| Crystal | Symmetry | Case | Method | Remark | Result |
|---|---|---|---|---|---|
| InGa2AlP4 | R3m | neutral Al-on-Ga antisite (site 3 of 4), 48-atom cell | HSE06@PBE | - | calculated widest DOS gap near the Fermi level E_F 1.727 eV; calculated HOMO-LUMO gap 1.727 eV |
| orthorhombic Sc2AlAs3(001) surface | Immm | 11.5 Å slab | DFT-LDA | - | calculated E_g 0.00 eV |
| O3-NaTiO2 | R-3m | Co-for-Ti substitution, on 1 of 7 sublattice sites | DFT (PBE) | doubtful | substitutional energy 2.90 eV |
| orthorhombic BaSi(100) surface | Cmcm | 12.3 Å slab | r2SCAN+SOC | - | electron work function 3.06 eV |